MS-B86bl predicts that Cu2ZnSnS2Se2 (space group #1) (P1 order with 50% unlike pairs) (remark: doubtful: it includes the strain energy of another functional's geometry) has a formation energy per atom of -0.32 eV per atom.
MACE-MPA-0+D3(BJ) (machine-learned potential) gives LaAgSeTe (space group #166) a formation energy per atom of -1.19 eV per atom.
PBEsol gives Zr2Fe2Ir4CoNi3Ga4 (space group #42) a formation energy per atom of -0.45 eV per atom.
PBEsol predicts that RbAlI4O12 (space group #5) has a formation energy per atom of -0.97 eV per atom.
HSE06 gives Ti2MnIn (space group #123) (remark: doubtful: it includes the strain energy of another functional's geometry) a formation energy per atom of 0.09 eV per atom.
PBEsol+SOC gives MgTl2SiTeSe3 (space group #8) (remark: doubtful: it includes the strain energy of another functional's geometry) a formation energy per atom of -0.54 eV per atom.
GAM gives Zr3N4 (space group Pnma) a formation energy per atom of -0.92 eV per atom.
r2SCAN predicts that MoCo7 (space group #187) (remark: doubtful) has a formation energy per atom of 0.14 eV per atom.
AM05 predicts that YPd2Pb2 (space group I4/mmm) (remark: doubtful: it includes the strain energy of another functional's geometry) has a formation energy per atom of -0.25 eV per atom.
HSE06 predicts that InAl3BN5 (space group #8) has a formation energy per atom of -0.96 eV per atom.
r2SCAN predicts that TiV2NbO8 (space group #21) has a formation energy per atom of -2.90 eV per atom.
PBEsol predicts that Zr2VTe4 (space group P-1) has a formation energy per atom of -0.76 eV per atom.